optB86b-vdW gives a bilayer of α-In2Se3-type Ga2Te3 (fourfold side down) on α-In2Se3-type Ga2Te3 (fourfold side up) in AcBbA CbBaC stacking (sites lettered from the bottom, anions in capitals) (remark: not checked against measurements; rough, as the gap is nearly or fully closed; a layer's own planes slip at some shifts, so it may keep its form only by symmetry) an interlayer shear phonon frequency with the layers treated as rigid of 12.6 cm^-1 and an interlayer breathing mode of rigid layers of 18.5 cm^-1.